| Formula | Space group | System | Method | Remark | Result | lab value |
|---|---|---|---|---|---|---|
| electron-induced loss of a singly charged chlorine cation from gas-phase IrCl2Br leaving neutral IrClBr and 2 free electrons | - | - | ωB97M-V//ωB97X-D3(BJ) | not checked against measurements | reaction threshold energy from thermochemistry at 0 K 15.40 eV | - |
| Cu | Fm-3m | held under 4 GPa hydrostatic compression | r²SCAN | - | cell length a 3.546 angstrom | Cu (cubic, Fm-3m) at ambient pressure: a = 3.61 Å |
| Co–Ba pair (neutral atoms, isolated) | - | lowest-energy state found, classical scattering from the repulsive branch, as a function of c.m. collision energy | scalar-relativistic MP2 | not checked against measurements; less sure, as one determinant describes the pair poorly; far from CCSD(T), as second order isn't enough | transport cross-section σ_tr at E = 100 eV 4.14 Å²; transport cross-section σ_tr at E = 300 eV 2.72 Å²; transport cross-section σ_tr at E = 1000 eV 1.55 Å²; transport cross-section σ_tr at E = 3000 eV 0.819 Å² | - |
| wurtzite Al0.83Sc0.17N containing 50 at.% gallium relative to total cations | - | zero stress, single Ga24Al16Sc8N48 SQS, homogeneous polarization switching via the nonpolar h-BN-like phase | r²SCAN | not checked against measurements | switching barrier E_b 295.7 meV per formula unit; end-point energy difference of the switching path (final minus initial) at fixed dopant arrangement 1.4 meV per formula unit | - |
| Ru(C2H5)(ads) → Ru(ads) + C2H5(ads) on Ru(10-15) | - | - | harmonic transition-state theory on RPBE//rev-vdW-DF2 | - | 200 °C forward rate constant, log10(k/s⁻¹) 8.7; 300 °C forward rate constant, log10(k/s⁻¹) 9.5; 400 °C forward rate constant, log10(k/s⁻¹) 10.1; log10 of the reverse reaction rate per site in s⁻¹ at unit coverages and 300 °C 9.8 | - |
| the aqueous cleavage of the Si-O bond of Si(OH)3-OH by H2F3⁻ | - | 3 further explicit waters, etchant at 1 mol/L, associative path | ωB97M-V/SMD//B3LYP-D4 | this method missed its lab check | electronic part (gas phase) of the Gibbs activation barrier at 25 °C -29.6 kJ mol⁻¹; implicit-solvent correction to the activation free energy at 25 °C 19.2 kJ mol⁻¹; zero-point correction to the Gibbs free energy barrier at 25 °C 7.8 kJ mol⁻¹; thermal enthalpy contribution to ΔG‡ at 25 °C 2.9 kJ mol⁻¹; entropy term (-TΔS) of the free energy barrier at 25 °C 45.4 kJ mol⁻¹ | - |
| thermal ALD of Ni2Si on Ni-terminated δ-Ni2Si(100) (axes b < a < c) from NiCp2, then SiHCl3, then H2 | - | doses: 10 Pa for 2 s then 100 Pa for 10 s then 100 Pa for 10 s, with 5 s purges | a mean-field microkinetic model on rev-vdW-DF2 (worse than guessing on published processes) | this model missed its lab check; the model has no sink for the precursor's carbon, so any that stays limits growth; some by-products' volatility is assumed; self-limited growth; the amount may depend on the film's assumed reach | net Ni GPC at 300 °C 2.0 atoms/nm²; net Si GPC at 300 °C 1.0 atoms/nm² | - |
| the gas-phase dissociative ionization e⁻ + Ni(O)H → NiH⁺ + O + 2 e⁻ | - | - | PBE0-D3(BJ)//ωB97X-D3(BJ) | not checked against measurements; a ground state's spin is unsure | reaction threshold energy from thermochemistry at 0 K 11.49 eV | - |
| diffusion of the Ni vacancy along the Σ7 (321)[-111] symmetric tilt grain boundary in CsCl-type NiAl | - | - | RPBE | not checked against measurements | migration barrier E_m, [-111] direction 1.48 eV; migration barrier E_m, [1-45] direction 1.48 eV; excess migration barrier over bulk for the easiest direction -0.90 eV; migration barrier in the easiest direction minus the bulk's, plus the segregation energy -0.94 eV | - |
| orthorhombic Pca2₁ HfO2 | - | (111) film at +1% in-plane biaxial strain, single-domain switching via the tetragonal structure | LDA | the same calculation in r2SCAN+rVV10 missed its lab check; real films switch at far lower fields | intrinsic coercive field for forward switching, from the steepest slope of the energy path 18.6 MV/cm; E_c (intrinsic, max. path slope, backward) 18.6 MV/cm | - |
| amorphous InGaZnO4 of low density (5.53 g/cm³) | - | In atom (bonded to 4 O; to 5 O without the defect; 2.19 Å from the defect) at an O vacancy (charge 0; the missing O was bonded to 1 In, 1 Ga and 2 Zn; nearest metals Ga at 1.6 Å, Zn at 1.8 Å, In at 2.2 Å, Zn at 2.6 Å and Ga at 3.5 Å) | LAK on r²SCAN geometries | such values missed their lab check, which had only other elements; a learned potential made the glass | ¹¹⁵In quadrupolar coupling constant C_Q -170 MHz | - |
| Si(001) 2×1 surface with the first layer replaced by Ge, without co-adsorbates | - | reaction SnH2* → Sn* + H2(g) (elimination from an adsorbed fragment; the group's H leaves with one of its own H atoms) bridging the two atoms of one dimer (Ge and Ge), in-plane supercell area 2.36 nm² | transition-state theory on r²SCAN+rVV10 | not checked against measurements; the surface rearranged as it relaxed | log10 of the rate coefficient in s⁻¹ for crossing the barrier from the path's starting point at 400 °C 6.9; log10 of the rate coefficient in s⁻¹ for crossing the barrier from the path's starting point at 600 °C 8.3; log10 of the rate coefficient in s⁻¹ for crossing the barrier from the path's starting point at 800 °C 9.2; log10 of the rate coefficient in s⁻¹ for crossing the barrier from the path's starting point at 1000 °C 9.8 | - |
| H-covered AlN(000-1) | - | reaction GaH(g) → GaH* (adsorption of a growth species), H on three top atoms in four, 1.00 nm² cell | rev-vdW-DF2//r²SCAN+rVV10 | not checked against measurements | adsorption energy (negative if bound) -1.37 eV | - |
| hafnium zirconium oxide HfZrO4 | P-1 | Ge_Zr, ordered alloy | DD-RSH-CAM | the carriers may be the host's own; a charge may not be stable | highest thermodynamically stable charge state 2 e | - |
| CH2-bridged OSG (SiCOH) with CH2 at 25% of the bridging sites (modeled as Si32C16O48H32) | - | one H2 molecule, most favorable site in one cell, center to nearest glass atom 2.91 Å before insertion, shortest contact after insertion 2.79 Å for H–H, no thermal motion | r²SCAN+rVV10 | the glass is a bond-switching model | harmonic wavenumber ν̃ of the highest-frequency guest mode in a rigid glass matrix 4330 cm-1; 2nd highest harmonic frequency of the guest (host atoms fixed) 270 cm-1; rigid-host harmonic frequency ω of guest mode 3 (in descending order of frequency) 180 cm-1; 4th highest harmonic vibrational wavenumber of the guest in the rigid glass 140 cm-1 | - |
| tetragonal polymorph of ZrO2 (P42/nmc) | - | on a (111) polar-phase template at -1% epitaxial strain, each phase in its own minimum-energy orientation | HSE06 on r²SCAN+rVV10 geometries | not checked against measurements | highest occupied electronic level measured from that of the polar Pca2_1 film, with energies lined up at the anions -0.16 eV; CBM relative to the polar Pca21 film's CBM, anion-aligned -0.01 eV | - |
| t-phase ZrO2 (space group P42/nmc) with 6.25 cation% Ge | - | lattice-matched to the polar phase's (001) plane under 0% biaxial strain, own minimum-energy orientation, cation disorder from a single Zr30Ge2O64 SQS | r²SCAN+rVV10 | - | average QTAIM atomic charge of Ge 2.50 e; average QTAIM atomic charge of Zr 2.69 e; average QTAIM atomic charge of O -1.34 e | - |
| gas-phase reaction CdCl → Cd + Cl | - | - | ωB97M-V//PBE0-D3(BJ) | unsure, as CCSD(T) disagrees | enthalpy of bond dissociation at 298 K 199.2 kJ mol⁻¹; reaction Gibbs free energy at 298 K and 1 bar 176 kJ mol⁻¹; reaction Gibbs free energy at 500 K and 1 bar 159 kJ mol⁻¹; reaction Gibbs free energy at 700 K and 1 bar 142 kJ mol⁻¹ | - |
| a (111) superlattice of perovskite SrTiO3 and CaTiO3 | - | 2 and 2 cation planes in turn, stress-free, space group P1 | r²SCAN+rVV10 | not checked against measurements | mean distance between strontium and its coordinating neighbours 2.665 angstrom; shortest Sr–X bond (X = any bonded atom) 2.488 angstrom; effective number of neighbours coordinating strontium 10.2; maximum atomic displacement of Sr relative to its ideal position 0.09 angstrom; mean distance between calcium and its coordinating neighbours 2.545 angstrom; shortest Ca–X bond (X = any bonded atom) 2.376 angstrom | - |
| Si | - | C_i-In_Si associate, charge -1, Cs symmetry, local vibrational mode: the highest of 3 | HSE06 at r²SCAN's lattice | - | harmonic mode frequency ω (64-site supercell, Brillouin zone sampled at one point) 1127 cm-1 | - |
| polar orthorhombic (Pca21) ZrO2 with Al on 12.5% of the cation sites, Ti on 6.25% of the cation sites and compensating vacancies on 3.12% of the O sites | - | stress-free, one quasi-random Zr26Al4Ti2O62 cell | r²SCAN+rVV10 | - | effective number of nearest neighbors of O 3.0; average bond length l_av of O 2.069 angstrom | - |
| single Co atom on freestanding monolayer 1H-WSe2 with an O_Se substitutional defect in the upper face | - | at the lowest-energy site | r²SCAN+rVV10 | - | h above the central plane of the sheet 1.20 angstrom; net Bader charge of Co 0.26 e; Hirshfeld magnetic moment of Co 1.01 μB; net spin magnetization 1 μB; d_min(Co–O) 1.80 angstrom; d_min(Co–W) 2.19 angstrom | - |
| amorphous indium gallium zinc oxide with an atomic ratio of In:Ga:Zn = 1:1:2 | - | Ga atom (bonded to 4 O; 3.74 Å from the defect) at an O vacancy (charge 0; the missing O was bonded to 2 In and 2 Zn; nearest metals Zn at 1.7 Å, In at 2.2 Å, In at 2.6 Å, Zn at 3.0 Å and Ga at 3.1 Å) | r²SCAN | not checked against measurements; a learned potential made the glass; with the core hole its sign may differ | initial-state Ga 1s core-level binding energy shift relative to the Ga average in the defect-free film -0.03 eV; initial-state Ga 1s core-level shift (CLS) from the same atom's binding energy in the pristine structure 0.14 eV | - |
| electron attachment to an isolated Ti(SiH3)Cl3 molecule with dissociation into neutral TiCl3 and the SiH3⁻ anion | - | - | CCSD(T)//ωB97X-D3(BJ) | not checked against measurements; some of this molecule's thresholds have a large triples correction | reaction threshold energy from thermochemistry at 0 K 0.44 eV | - |
| a 4-layer stack of MoSe2 in AbA BcB CaC AbA stacking | - | sites lettered from the bottom, anions in capitals, doped by two symmetric gates, carriers at 300 K, atoms held fixed, steps are vacuum above minus below, each extrapolated to the plane midway between the outermost atoms | rev-vdW-DF2 with spin-orbit coupling | the same calculation in r2SCAN+rVV10 missed its lab check | potential step ΔV at 3×10¹³ cm⁻² hole doping -50.9 mV; potential step ΔV at 1×10¹³ cm⁻² hole doping -110.7 mV; potential step ΔV at 0.3×10¹³ cm⁻² hole doping -146.5 mV; Δφ at zero carrier concentration -165.0 mV; Δφ (0.3×10¹³ electrons/cm²) -145.8 mV; Δφ (1×10¹³ electrons/cm²) -108.0 mV | - |
| H/Ir(100) (fcc) with one H adatom per cell | - | 118 Å² surface supercell | r²SCAN | - | average Ir–H bond length between deposited atoms and the substrate 1.79 angstrom | - |
| gas-phase reaction Sr(NEt2)2 → Sr(NHEt)(NEt2) + C2H4 | - | - | ωB97M(2)//PBE0-D3(BJ) | not checked against measurements | molar enthalpy of reaction, Δ_rH_m, at 298 K 85.6 kJ mol⁻¹ | - |
| vitreous Si2N2O | - | reaction Si-N + H2O → Si-OH + H-N of one molecule with one Si-N bond, for one representative 1.75 Å Si–N bond, attacked Si coordinated by 4 N, leaving N by 3 Si, at 109° and 121° to the breaking bond | transition-state theory on r²SCAN+rVV10 | not checked against measurements; a learned potential made the glass; the attacked bond doesn't fully break; no tunnelling or back reaction | log₁₀(k_0/s⁻¹) at 900 °C, with the zero-point term absorbed into the prefactor k_0 12.5 | - |
| CaTiO3 crystallized in a perovskite lattice | - | (001) film biaxially strained by -3%, Pm structure, pseudo-cubic cell with a ≤ b | PBEsol on r²SCAN+rVV10 geometries | this method missed its lab check | ε_∞,aa 6.13; bb component of the electronic dielectric tensor 6.12; cc component of the high-frequency dielectric tensor ε_∞ 5.59 | - |
| InP (F-43m) with Cd on 3.7% of the In sites (7.3×10²⁰ cm⁻³) | - | periodic array of neutral dopants, at the undoped r2SCAN+rVV10 lattice, no spin-orbit coupling | HSE06 on r²SCAN geometries | this method missed its lab check | shift of the absorption edge to higher energy 0.327 eV; optical effective mass of the valence-band holes 0.502 m₀; bare plasma frequency ω_p 1.41 eV | - |
| Al(N(CH3)2)2* on Al/Sc-terminated Al3Sc(111) | - | - | optB88-vdW//rev-vdW-DF2 | the same calculation in rev-vdW-DF2 missed its lab check | formation energy relative to Al(s), CH4(g), NH3(g) and H2(g) 1.57 eV | - |
| ligand-exchange pathway from GeCl4 + SiH2I2 to GeCl3I + SiH2ClI in the gas phase | - | - | PW6B95-D3(BJ)//ωB97X-D3(BJ) | not checked against measurements | H(TS) − H(separated reactants) at 298 K on the singlet (S = 0) surface 131.5 kJ mol⁻¹ | - |